formula & symmetry & case & method & result \\
\hline
La2O2Se & P-3m1 & S_Se, site fraction 1/6 & PBE & theoretical widest gap near the Fermi level 2.443 eV; theoretical gap between filled and empty levels 2.443 eV \\
Hf2SiGeO8 & Immm & - & PBE & theoretical band gap 1.64 eV \\